First-principles data

With PET-OMat-S (machine-learned potential), we obtain for SnGeSeTe (space group P4mm) a formation energy per atom of -0.26 eV/atom. In the lab, Mo2B (I4/mcm) shows a formation enthalpy of -106.8 kJ/mol, or -0.369 eV/atom (tetragonal). Calculations on tetragonal Mo₂B with GGA-PBEsol yield a formation energy per atom of -0.36 eV/atom. With SevenNet-0 (machine-learned potential), we obtain for MoReSe4 (space group P-6m2) (remark: doubtful: it includes the strain energy of another functional's geometry) a formation energy per atom of -0.39 eV/atom. Calculations on Ti₃SnN₄Cl₄ (space group #35) with vdW-DF-cx yield a formation energy per atom of -1.50 eV/atom. Calculations on In₂AsF (space group #129) with SevenNet-l3i5 (machine-learned potential) yield a formation energy per atom of -0.90 eV/atom. With GGA-PBEsol, we obtain for Ag₂Rb₂SiGeO₆ (space group #5) a formation energy per atom of -1.55 eV/atom. With GGA-PBE, we obtain for Ho2Fe15Pb2 (space group R-3m) a formation energy per atom of 0.13 eV/atom. Calculations on CuAg₂ClBr₂ (space group #156) with GGA-PBE yield a formation energy per atom of -0.32 eV/atom. With PET-OMAD-S (machine-learned potential), we obtain for Sn₂AlAgLa₄ (space group #12) a formation energy per atom of -0.62 eV/atom. With LDA, we obtain for Ag4In7Sn (space group P-43m) a formation energy per atom of -0.02 eV/atom. Calculations on LaGe₂TaO₈ (space group #119) with GGA-PBEsol yield a formation energy per atom of -2.39 eV/atom. With SevenNet-0 (machine-learned potential), we obtain for Hf₅Sc (space group #189) a formation energy per atom of 0.00 eV/atom.